First-principles data

TASK gives Ga on Hf's site near the interface of amorphous HfO2 on amorphous In3GaZn2O8 (1.9 Å into the amorphous HfO2 from interface 1, at a site bonded to 8 O) (remark: one site in one model; one charge is only metastable; the same calculation in HSE06 missed its lab check) a (0/-1) charge transition level above the a-In3GaZn2O8 VBM of -0.06 eV. TASK gives Al on In's site near the interface of amorphous Al2O3 on amorphous In3GaZn2O8 (2.3 Å into the amorphous In3GaZn2O8 from interface 1, at a site bonded to 5 O) (remark: one site in one model; one charge is only metastable; the glass itself may hold the carrier; involves a charge at which the stack's own anions bond to each other; the same calculation in HSE06 missed its lab check) a (+2/+1) charge transition level above the a-In3GaZn2O8 VBM of -0.21 eV and a (+2/0) charge transition level above the a-In3GaZn2O8 VBM of -0.17 eV.